- SnCl4/Ir(111), clean surface, molecular adsorption, coverage 0.98 nm⁻²: rev-vdW-DF2 (remark: partly dissociated, with a bond stretched by over 18%; at best metastable, as a reacted form is lower in r2SCAN+rVV10) shortest Sn_ads–Ir_surf bond distance 2.66 Å